DFT results

When a V_Al (q = 0) center (next to 6 Al, 3 Mo and 3 Nb) in niobium molybdenum aluminum carbide Nb2MoAlC2 in P3m1, #156 (48-atom simulation cell, with respect to the elemental phases) is calculated with HSE06 hybrid DFT (remark: doubtful: it includes the strain energy of another functional's geometry), the formation energy is 2.23 eV.